When MoF3 (R-3c) is measured, the ordered moment is 3 μB (rhombohedral VF3 type, for Mo, approximate, neutron diffraction).
Q: What does RPBE//rev-vdW-DF2 give for rhombohedral molybdenum(III) fluoride (R$\bar{3}$c) (remark: has imaginary modes; open d shells are described poorly without a U; only collinear orders in a small cell were searched)?
A: The net magnetic moment per f.u. is 0.00 μ_B and the largest atomic magnetic moment is 2.41 μ_B.

Q: What does RPBE on rescaled rev-vdW-DF2 geometries give for Mo substituting for one Si atom at a depth of 5.4 Å in Sc-terminated ScSi(010) (axes c < a < b) (remark: the same calculation in rev-vdW-DF2 missed its lab check on pure metals)?
A: The substitutional energy of Mo at the Si site (μ_Mo and μ_Si from the pure solids) is 3.09 eV.